NbReGe4 in C2/m, (100) surface, 8.3 Å film | MACE-MPA-0 (machine-learned potential) | surface energy: 0.89 J/m2
beta-tin Si in I41/amd, (001) surface, 4.0 Å film | BLYP (remark: doubtful: it includes the strain energy of another functional's geometry) | surface energy: 0.27 J/m2; vs experimental value: Si (Fd-3m): surface energy 1.23 J/m² ({111} implied)
Mo₂Re in Fmmm, (100) surface plane, 6.2-Å-thick slab | vdW-DF-cx | surface energy: 3.58 J/m2
zinc-blende gallium monoarsenide in F-43m, (110) surface plane, 12.1-Å-thick slab | SevenNet-l3i5+D3(BJ) (machine-learned potential) | surface energy: 0.80 J/m2; vs experimental value: surface energy 0.76 J/m² ((110) face, fracture surface energy)
MnFe2Ni3 in Pmmm, (110) surface, 8.1 Å film | MEAM (force field) | surface energy: 1.83 J/m2
CoNiSi4 in P4/mmm, (101) surface, 12.3 Å film | PBEsol | surface energy: 1.56 J/m2
ordered HgS₀.₅Te₀.₅ in P3m1, (11-20) surface plane, 6.6-Å-thick slab | MACE-MPA-0 (machine-learned potential) | surface energy: 0.07 J/m2
wurtzite magnesium monoxide in P6₃mc, (10-10) surface plane, 11.5-Å-thick slab | SevenNet-l3i5 (machine-learned potential) | surface energy: 1.24 J/m2; vs experimental value: MgO (Fm-3m): surface energy 1.2 J/m² (298 K)
rock-salt yttrium monobismuthide, (110) surface plane, 13.2-Å-thick slab | PET-OMat-S (machine-learned potential) | surface energy: 0.89 J/m2
NaNO2 in Imm2, (010) surface, 8.1 Å film | PBE (remark: doubtful: it includes the strain energy of another functional's geometry) | surface energy: 0.33 J/m2
tin monophosphide (SnP) in I4mm, (100) surface plane, 9.7-Å-thick slab | PBE | surface energy: 0.60 J/m2
ordered NiGe₀.₅Si₀.₅ in Pmc2₁, (010) surface plane, 11.2-Å-thick slab | PBE (remark: doubtful: it includes the strain energy of another functional's geometry) | surface energy: 1.92 J/m2
GeSiO4 in Cmmm, (010) surface, 6.1 Å film | PBEsol | surface energy: 0.89 J/m2
AgCa in Cmcm, (100) surface plane, 6.2-Å-thick slab | PET-OMat-S (machine-learned potential) | surface energy: 0.59 J/m2
distrontium nitride (Sr₂N) in R-3m, (11-20) surface plane, 7.6-Å-thick slab | PET-OMAD-S (machine-learned potential) | surface energy: 0.37 J/m2
CrNaSSe in R3m, (11-20) surface plane, 3.7-Å-thick slab | PBE | surface energy: 0.43 J/m2
CdMg₅O₆ in C2/m, (100) surface plane, 13.9-Å-thick slab | MACE-MPA-0+D3(BJ) (machine-learned potential) | surface energy: 2.57 J/m2
alpha-caesium chloride in Pm-3m, (110) surface plane, 8.4-Å-thick slab | RPBE (remark: doubtful: it includes the strain energy of another functional's geometry) | surface energy: 0.08 J/m2
CdPbSTe in R3m, (11-20) surface plane, 6.3-Å-thick slab | PBEsol | surface energy: 0.27 J/m2
B1 scandium(III) nitride, (001) surface plane, 13.6-Å-thick slab | PBE | surface energy: 1.18 J/m2
omega-Zr in P6/mmm, (0001) surface, 14.7 Å film | LDA (remark: doubtful: it includes the strain energy of another functional's geometry) | surface energy: 2.17 J/m2; vs experimental value: Zr (α (hcp), P63/mmc): mean surface energy 1.9 J/m²
Th2S3-type Ti2O3 in Pnma, (001) surface, 12.3 Å film | PBEsol (remark: doubtful: it includes the strain energy of another functional's geometry) | surface energy: 2.01 J/m2
ORb in Immm, (100) surface plane, 12.5-Å-thick slab | PBE (remark: doubtful: it includes the strain energy of another functional's geometry) | surface energy: 0.38 J/m2
o-hafnium(IV) oxide in Pca2₁, (100) surface plane, 5.2-Å-thick slab | PBE (remark: doubtful: it includes the strain energy of another functional's geometry) | surface energy: 1.16 J/m2
ordered Mg₀.₅Zn₀.₅Se in P6₃mc, (10-10) surface plane, 3.6-Å-thick slab | PBE | surface energy: 0.28 J/m2
niobium diphosphide (NbP₂) in C2/m, (100) surface plane, 7.7-Å-thick slab | rev-vdW-DF2 | surface energy: 2.44 J/m2
NaTl-type LiZn in Fd-3m, (111) surface, 14.0 Å film | PBE (remark: doubtful: it includes the strain energy of another functional's geometry) | surface energy: 0.80 J/m2
HfMoN2 in Pnnm, (100) surface, 5.0 Å film | LDA (remark: doubtful: it includes the strain energy of another functional's geometry) | surface energy: 2.60 J/m2
Al₄NiZn in I422, (100) surface plane, 12.1-Å-thick slab | PBEsol | surface energy: 1.32 J/m2
Nb2WVO8 in Cmm2, (010) surface, 3.4 Å film | PBEsol (remark: not the ground state) | surface energy: 1.11 J/m2
GaZr₂ in I4/mcm, (101) surface plane, 6.3-Å-thick slab | PBEsol | surface energy: 1.89 J/m2
HfN₂Ta in P-6m2, (11-20) surface plane, 4.5-Å-thick slab | PET-OMAD-S (machine-learned potential) | surface energy: 2.45 J/m2